DFT results

When Mg-doped antipolar orthorhombic Pbca Hf0.5Zr0.5O2 with 3.12% Mg on the cation sites and 1.56% charge-compensating O vacancies on the O sites (in-plane lattice fixed to the polar phase's (111) plane at -1% biaxial strain, most stable orientation of this phase, one Zr16Hf15MgO63 special quasirandom structure) is calculated with r2SCAN+rVV10, the Mg effective coordination number is 5.9, the average bond length lav of Mg is 2.120 Å, the Hf effective coordination number is 6.7, the average bond length lav of Hf is 2.123 Å, the Zr effective coordination number is 6.8 and the average bond length lav of Zr is 2.144 Å.
We ran r2SCAN+rVV10 on antipolar orthorhombic (Pbca) HfO2 with Mg on 3.12% of the cation sites and compensating vacancies on 1.56% of the O sites (clamped to the polar phase's (111) plane at -2% biaxial strain, in its own lowest orientation, one quasi-random Hf31MgO63 cell) and found that its Mg effective coordination number is 5.8, its average bond length lav of Mg is 2.104 Å, its Hf effective coordination number is 6.8, its average bond length lav of Hf is 2.118 Å, its O effective coordination number is 3.4 and its average bond length lav of O is 2.116 Å.
When magnesium-doped tetragonal ZrO2 (space group P42/nmc) with Mg on 3.12% of its cation sites and compensating vacancies on 1.56% of its O sites (in-plane lattice fixed to the polar phase's (111) plane at +2% biaxial strain, most stable orientation of this phase, one Zr31MgO63 special quasirandom structure) is calculated with r2SCAN+rVV10 (remark: the tetragonal cell is distorted, and is tetragonal only on average), the Mg effective coordination number is 4.6, the average bond length lav of Mg is 2.045 Å, the Zr effective coordination number is 6.4, the average bond length lav of Zr is 2.147 Å, the O effective coordination number is 3.3 and the average bond length lav of O is 2.145 Å.
We ran r2SCAN+rVV10 on magnesium-doped tetragonal ZrO2 (space group P42/nmc) with Mg on 6.25% of its cation sites and compensating vacancies on 3.12% of its O sites (in-plane lattice fixed to the polar phase's (111) plane at 0% biaxial strain, most stable orientation of this phase, one Zr30Mg2O62 special quasirandom structure) and found that its Mg effective coordination number is 4.9, its average bond length lav of Mg is 2.064 Å, its Zr effective coordination number is 6.6, its average bond length lav of Zr is 2.150 Å, its O effective coordination number is 3.4 and its average bond length lav of O is 2.147 Å.